{"compound": "hexagonal Mn4NiAuN2", "space_group": "P-6m2", "system": "(11-20) face, 7.0 Å thin film", "method": "DFT-PBEsol", "⟨dNN⟩ [Å]": 2.038, "film thickness (nucleus to nucleus) [Å]": 5.746, "closest atom–atom distance [Å]": 1.852}